FeInF<sub>3</sub> [I4/mcm, No. 140]
functional: HSE06
highest Fe on-site moment magnitude within atom-centered spheres: 3.45 Bohr magnetons

Tl2CoF4 [C2/m]
functional: HSE06
highest Co on-site moment magnitude within atom-centered spheres: 2.63 Bohr magnetons

Rb₃CeF₈ [#139]
functional: HSE06
highest F on-site moment magnitude within atom-centered spheres: 0.14 Bohr magnetons

Na2AgCdBr6 [P1]
functional: HSE06
highest Ag on-site moment magnitude within atom-centered spheres: 0.31 Bohr magnetons
highest Br on-site moment magnitude within atom-centered spheres: 0.12 Bohr magnetons

BaLa<sub>4</sub>Cr<sub>4</sub>TiO<sub>15</sub> [Cmmm, No. 65]
functional: HSE06
highest Cr on-site moment magnitude within atom-centered spheres: 2.37 Bohr magnetons

CoCrF<sub>6</sub> [P-1, No. 2]
functional: HSE06
highest Co on-site moment magnitude within atom-centered spheres: 3.23 Bohr magnetons
highest Cr on-site moment magnitude within atom-centered spheres: 2.38 Bohr magnetons

ScV(PO<sub>4</sub>)<sub>2</sub> [C2/m, No. 12]
functional: HSE06
highest V on-site moment magnitude within atom-centered spheres: 1.53 Bohr magnetons

cesium trichlorotitanate(III) [C2/m, No. 12]
functional: HSE06
highest Ti on-site moment magnitude within atom-centered spheres: 1.60 Bohr magnetons

CaInMoF₆ [#163]
functional: HSE06
highest Mo on-site moment magnitude within atom-centered spheres: 1.76 Bohr magnetons

Ce2HfVN5 [Cmc21]
functional: HSE06
highest Ce on-site moment magnitude within atom-centered spheres: 0.88 Bohr magnetons
highest V on-site moment magnitude within atom-centered spheres: 0.21 Bohr magnetons

Ag<sub>2</sub>MnF<sub>8</sub> [C2/m, No. 12]
functional: HSE06
highest Mn on-site moment magnitude within atom-centered spheres: 2.54 Bohr magnetons
highest Ag on-site moment magnitude within atom-centered spheres: 0.60 Bohr magnetons
highest F on-site moment magnitude within atom-centered spheres: 0.16 Bohr magnetons

K<sub>2</sub>(BF<sub>4</sub>)F<sub>2</sub> [Cm, No. 8]
functional: HSE06
highest F on-site moment magnitude within atom-centered spheres: 0.48 Bohr magnetons

CrO(AsO4) [P21/c]
functional: HSE06
highest Cr on-site moment magnitude within atom-centered spheres: 0.93 Bohr magnetons
highest O on-site moment magnitude within atom-centered spheres: 0.28 Bohr magnetons

Ca₂TiReO₆ [#11]
functional: HSE06
highest Re on-site moment magnitude within atom-centered spheres: 1.30 Bohr magnetons

Fe2Nb2O7 [C2/m]
functional: HSE06
highest Fe on-site moment magnitude within atom-centered spheres: 3.46 Bohr magnetons

CoCr<sub>2</sub>TiO<sub>6</sub> [R3, No. 146]
functional: HSE06
highest Co on-site moment magnitude within atom-centered spheres: 2.55 Bohr magnetons
highest Cr on-site moment magnitude within atom-centered spheres: 2.49 Bohr magnetons

Ta3S4 [C2/m]
functional: HSE06
highest Ta on-site moment magnitude within atom-centered spheres: 0.58 Bohr magnetons

CaYNb<sub>2</sub>O<sub>7</sub> [Imma, No. 74]
functional: HSE06
highest Nb on-site moment magnitude within atom-centered spheres: 0.46 Bohr magnetons

Mn3Cr(PO4)6 [R3]
functional: HSE06
highest Mn on-site moment magnitude within atom-centered spheres: 2.62 Bohr magnetons
highest Cr on-site moment magnitude within atom-centered spheres: 0.62 Bohr magnetons

PbMgFe<sub>2</sub>O<sub>6</sub> [R3, No. 146]
functional: HSE06
highest Fe on-site moment magnitude within atom-centered spheres: 3.99 Bohr magnetons

4H-BaMnO<sub>2</sub>
functional: HSE06
highest Mn on-site moment magnitude within atom-centered spheres: 3.78 Bohr magnetons

U2O(PO4)2 [Cmce]
functional: HSE06
highest U on-site moment magnitude within atom-centered spheres: 1.60 Bohr magnetons

lithium titanium pyrophosphate [P2<sub>1</sub>, No. 4]
functional: HSE06
highest Ti on-site moment magnitude within atom-centered spheres: 0.71 Bohr magnetons

MnIrO<sub>4</sub> [P2<sub>1</sub>/c, No. 14]
functional: HSE06
highest Mn on-site moment magnitude within atom-centered spheres: 2.63 Bohr magnetons
highest Ir on-site moment magnitude within atom-centered spheres: 0.41 Bohr magnetons

NiTiAsO<sub>6</sub> [P-31c, No. 163]
functional: HSE06
highest Ni on-site moment magnitude within atom-centered spheres: 1.78 Bohr magnetons
highest O on-site moment magnitude within atom-centered spheres: 0.40 Bohr magnetons

C<sub>12</sub>H<sub>12</sub>CuN<sub>2</sub>O<sub>7</sub>S [P-1, No. 2]
functional: HSE06
highest Cu on-site moment magnitude within atom-centered spheres: 0.76 Bohr magnetons

RbBa2PtO4 [I4/mmm]
functional: HSE06
highest Pt on-site moment magnitude within atom-centered spheres: 0.47 Bohr magnetons

amarantite (Fe<sub>2</sub>O(SO<sub>4</sub>)<sub>2</sub>·7H<sub>2</sub>O)
functional: HSE06
highest Fe on-site moment magnitude within atom-centered spheres: 3.98 Bohr magnetons
highest O on-site moment magnitude within atom-centered spheres: 0.13 Bohr magnetons

Tl<sub>2</sub>WCl<sub>6</sub> [I4/mmm, No. 139]
functional: HSE06
highest W on-site moment magnitude within atom-centered spheres: 1.20 Bohr magnetons

BiMnO<sub>4</sub> [Cmcm, No. 63]
functional: HSE06
highest Mn on-site moment magnitude within atom-centered spheres: 1.58 Bohr magnetons

Ca<sub>2</sub>Fe<sub>2</sub>O<sub>7</sub> [Fd-3m, No. 227]
functional: HSE06
highest Fe on-site moment magnitude within atom-centered spheres: 2.99 Bohr magnetons
highest O on-site moment magnitude within atom-centered spheres: 0.24 Bohr magnetons

Sr2NbMoO6 [P21/c]
functional: HSE06
highest Mo on-site moment magnitude within atom-centered spheres: 1.59 Bohr magnetons